First-principles data

gas-phase ion-pair formation e⁻ + iPr-fmd → (CH3)2CHNCNCH(CH3)2⁺ + H⁻ + e⁻, parent molecule: the neutral radical of the N,N'-diisopropylformamidinato ligand by PBE0-D3(BJ)//ωB97X-D3(BJ) (remark: not checked against measurements) → thermochemical threshold energy at 0 K 9.04 eV
gas-phase dissociative ionization e⁻ + FeCpMe(CO) → FeMe(CO) + Cp⁺ + 2 e⁻ by ωB97M-V//ωB97X-D3(BJ) (remark: not checked against measurements) → thermochemical threshold energy at 0 K 11.32 eV
dissociation of an isolated BiOF molecule into BiF and O⁻ upon capture of a free electron by r2SCAN-D4//ωB97X-D3(BJ) (remark: not checked against measurements) → thermochemical threshold energy at 0 K 2.18 eV
gas-phase ion-pair formation e⁻ + MgCpBr → MgCp⁺ + Br⁻ + e⁻ by PBE0-D3(BJ)//ωB97X-D3(BJ) (remark: not checked against measurements) → thermochemical threshold energy at 0 K 7.56 eV